formula	space group	functional	result	measured
cubic RhAsTe	P213, no. 198	r²SCAN+D4	crystallographic density Dx 8.59 g/cm³; signed distance to the hull of all other phases (positive above) -42 meV per atom	RhAsTe (pyrite-type derivative): density 8.66 g/cm³ (298 K, X-ray density)
orthorhombic germanium monotelluride	Pmn21, no. 31	optB86b-vdW	crystallographic density Dx 6.10 g/cm³; signed distance to the hull of all other phases (positive above) 10 meV per atom	GeTe (R3m): density 6.14 g/cm³
Li3MgPb4	Im-3m	r²SCAN	crystallographic density Dx 7.81 g/cm³; signed distance to the hull of all other phases (positive above) 9 meV per atom; cohesive energy of the solid 2.47 eV per atom; N(EF) 0.33 per eV per atom	-
ZnO	F-43m	r²SCAN	crystallographic density Dx 5.73 g/cm³; signed distance to the hull of all other phases (positive above) 9 meV per atom; cohesive energy of the solid 3.78 eV per atom	ZnO (hexagonal, P63mc): density 5.66 g/cm³; ZnO (wurtzite, P63mc): cohesive energy 3.76 eV per atom
Sr2Mg(BO3)2	C2/m	r²SCAN	crystallographic density Dx 4.23 g/cm³; signed distance to the hull of all other phases (positive above) -27 meV per atom; cohesive energy of the solid 6.21 eV per atom	-
trigonal Pb3HfSiS7	P-3, no. 147	r²SCAN+rVV10	crystallographic density Dx 5.45 g/cm³; signed distance to the hull of all other phases (positive above) 88 meV per atom; cohesive energy of the solid 4.45 eV per atom	-
monoclinic AgTi4S8	P2/m, no. 10	r²SCAN+rVV10	crystallographic density Dx 3.74 g/cm³; signed distance to the hull of all other phases (positive above) 4 meV per atom; cohesive energy of the solid 5.04 eV per atom; N(EF) 0.42 per eV per atom	-
Cu2MgThSe4	P-3m1	r²SCAN	crystallographic density Dx 6.23 g/cm³; signed distance to the hull of all other phases (positive above) 176 meV per atom; cohesive energy of the solid 4.22 eV per atom; N(EF) 0.15 per eV per atom	-
ScIn2P3S12	I-4	r²SCAN+rVV10	crystallographic density Dx 2.89 g/cm³; signed distance to the hull of all other phases (positive above) 59 meV per atom; cohesive energy of the solid 3.80 eV per atom	-
hexagonal CaY2PtAs3	P63/mmc, no. 194	r²SCAN	crystallographic density Dx 6.41 g/cm³; signed distance to the hull of all other phases (positive above) 114 meV per atom; cohesive energy of the solid 4.93 eV per atom; N(EF) 0.45 per eV per atom	-
monoclinic Cs4WO5	C2, no. 5	r²SCAN	crystallographic density Dx 5.58 g/cm³; signed distance to the hull of all other phases (positive above) 12 meV per atom; cohesive energy of the solid 4.56 eV per atom	-
hexagonal CaTlGa	P-6m2, no. 187	GGA-PBE	crystallographic density Dx 6.79 g/cm³; signed distance to the hull of all other phases (positive above) 45 meV per atom; cohesive energy of the solid 2.55 eV per atom; N(EF) 0.20 per eV per atom	-
orthorhombic BaCd2PbBi	Cmcm, no. 63	r²SCAN	crystallographic density Dx 8.07 g/cm³; signed distance to the hull of all other phases (positive above) 54 meV per atom; cohesive energy of the solid 2.29 eV per atom; N(EF) 0.36 per eV per atom	-
monoclinic Cs2(NO3)F	Cm, no. 8	r²SCAN	crystallographic density Dx 3.70 g/cm³; signed distance to the hull of all other phases (positive above) 45 meV per atom; cohesive energy of the solid 3.76 eV per atom	-
LiLaPo2	P-3m1	r²SCAN+rVV10	crystallographic density Dx 6.96 g/cm³; cohesive energy of the solid 3.99 eV per atom	-
trigonal Gd2SnS2I4	P-3m1, no. 164	r²SCAN+rVV10	crystallographic density Dx 5.30 g/cm³; signed distance to the hull of all other phases (positive above) 1 meV per atom; cohesive energy of the solid 4.20 eV per atom	-
β-bismuth(I) iodide	-	rev-vdW-DF2	crystallographic density Dx 6.88 g/cm³; signed distance to the hull of all other phases (positive above) 16 meV per atom	-
rhombohedral Pt2AuBi2Te2	R3m, no. 160	LDA	crystallographic density Dx 12.50 g/cm³; N(EF) 0.44 per eV per atom	-
orthorhombic ThCoSi2	Cmcm, no. 63	r²SCAN	crystallographic density Dx 8.39 g/cm³; signed distance to the hull of all other phases (positive above) -23 meV per atom; cohesive energy of the solid 5.77 eV per atom; N(EF) 0.50 per eV per atom	-
orthorhombic Li2PtH3	Immm, no. 71	r²SCAN	crystallographic density Dx 6.40 g/cm³; signed distance to the hull of all other phases (positive above) 21 meV per atom; N(EF) 0.08 per eV per atom	-
trigonal LaY2Ag3	P-3m1, no. 164	r²SCAN	crystallographic density Dx 7.03 g/cm³; signed distance to the hull of all other phases (positive above) 17 meV per atom; cohesive energy of the solid 3.75 eV per atom; N(EF) 0.66 per eV per atom	-
orthorhombic LuAuSe2	Pnnm, no. 58	GGA-PBE	crystallographic density Dx 8.79 g/cm³; signed distance to the hull of all other phases (positive above) 91 meV per atom; cohesive energy of the solid 4.19 eV per atom	-
RbHgAuSe2	Pccm	r²SCAN+rVV10	crystallographic density Dx 6.54 g/cm³; signed distance to the hull of all other phases (positive above) 88 meV per atom; cohesive energy of the solid 2.68 eV per atom	-
tetragonal Ti6Cu2Ag	I4/mmm, no. 139	r²SCAN+rVV10	crystallographic density Dx 6.15 g/cm³; signed distance to the hull of all other phases (positive above) 0 meV per atom; cohesive energy of the solid 4.64 eV per atom; N(EF) 0.48 per eV per atom	-